crystal; system; functional; remark; result
a-InGaZnO (In:Ga:Zn = 4:1:1); O atom (bonded to 2 In and 1 Zn at 1.89 to 2.14 Å), melt-quench model no. 4, without defects; r2SCAN with semicore states; "such values missed their lab check; a learned potential made the glass"; nuclear quadrupole coupling constant C_Q of ¹⁷O 4.14 MHz
Zn₀.₆₇Mg₀.₃₃O:Se (wurtzite, 8.33% of anion sites substituted); fully relaxed Zn₃₂Mg₁₆O₄₄Se₄ supercell, one special quasi-random structure; r2SCAN+rVV10; -; "mean Born effective charge of Zn, ⊥ c 2.02 e; mean Born dynamical charge of Zn along [0001] or [001] (c axis) 2.10 e; mean Born effective charge of Mg, ⊥ c 1.95 e; mean Born dynamical charge of Mg along [0001] or [001] (c axis) 2.04 e; mean Born effective charge of Se, ⊥ c -1.33 e; mean Born dynamical charge of Se along [0001] or [001] (c axis) -1.65 e"